FeF2, (001) film, about 10 Å thick, with Br for the outermost F by HSE12s (remark: doubtful: the result may owe much to the strain of another method's geometry) => electron affinity χ 3.24 eV